DFT results

According to r²SCAN, Rh (fcc) sigma-9 (221)[1-10] symmetric tilt boundary containing C (one solute atom per 0.87 nm²) (remark: not checked against measurements; the host has moments that may be an artifact) has a free-surface segregation energy from an interstitial site in bulk Rh (negative if bound) (solute at its most stable site on either fracture surface) of -0.96 eV. At the r²SCAN level, O at the coherent interface of Rh(111) with Ru(0001) (one solute atom per 0.75 nm², matched at 1:1 surface cells, rotated by 0°, Ru strained by -0.6% and -0.6%) (remark: not checked against measurements; an idealized interface, with no sites tried inside the Ru; the host has moments that may be an artifact; the conductor would break within itself first) shows a free-surface segregation energy from an interstitial site in bulk Rh (negative if bound) (solute on the Rh fracture surface) of -3.22 eV.